rev-vdW-DF2 predicts that O2 adsorbed on Si-terminated tetragonal MoSi2(112) precovered with 7.3 O per nm² (1.24 nm² cell) (remark: the surface itself rearranges; the layer rearranges into a lower form than its reference; an adsorbed state may be short-lived; it may split as it lands; the layer has a lower arrangement that the search missed; may include a further rebuilding of the surface) has a shortest O-Si distance (adsorbate O, surface Si) of 1.71 Å and an intramolecular O–O bond length of the adsorbed species of 1.48 Å.